First-principles data

Sc₅ZrAu₄ (space group P4/mmm) by r2SCAN+SOC -> density of states within about 0.2 eV of the Fermi energy 0.777 states/eV per atom
Ti2TaAl3 (space group Cmmm) by HISS -> density of states within about 0.2 eV of the Fermi energy 0.451 states/eV per atom